First-principles data

r²SCAN+rVV10 gives the ligand transfer F* + Si(CH3)3(NMe2) → NMe2* + SiF(CH3)3, which hands NMe2 to a top Si atom (originally bonded to 3 O and 1 F) on α-cristobalite SiO$_2$(101) with 4.9 F atoms per nm² (1.63 nm² cell) (remark: this method missed its lab check on barriers) a reaction barrier with respect to the adsorbed reactant of 1.20 eV, a transition-state energy vs. reactants at infinite separation of 0.62 eV, a barrier for the reverse step, starting from the adsorbed products of 1.47 eV and an effective barrier including desorption, defined as the largest rise from any state to a later state of 1.20 eV.
rev-vdW-DF2//r²SCAN+rVV10 gives the reaction GeH3C4H9(g) → GeH2C4H9* + H* (dissociative adsorption) at two neighbouring rebonded atoms at a step's foot (bare Si and bare Si) on stepped Si(001)-(2×1) with rebonded SB steps, H-terminated except at the reaction site (4.73 nm² cell) (remark: r2SCAN+rVV10 missed its lab check on barriers; the saddle may be that of another motion) an activation energy with respect to the adsorbed reactant of 0.14 eV, a saddle-point energy relative to the separated reactants of -0.68 eV, a reverse reaction barrier of 2.14 eV and an overall energy barrier (largest rise from any state to a later one) of 0.14 eV.
r²SCAN+rVV10 gives the etch step (*N)2(*NH)HfF + HF(g) + H2O(g) → (*N)2HfF2···*NH2 + H2O(g) (HF adding across the Hf-N back bond (to *NH), with H2O as the proton's relay; Hf in place of the reacting Si atom; the site also has a dative bond to *NH) on β-Si$_3$N$_4$(0001) slab capped with 6.0 NH$_2$/nm² and 6.0 NH/nm² (1.50 nm² cell) (remark: this method missed its lab check on barriers) a reaction barrier measured from the adsorbed initial state of 0.44 eV, a relative TS energy (separated reactants = 0) of -0.96 eV, a ΔE‡_rev (adsorbed products → TS) of 1.27 eV and an overall reaction barrier, taken as the greatest climb from any state to a later one on the energy profile including desorption of 0.50 eV.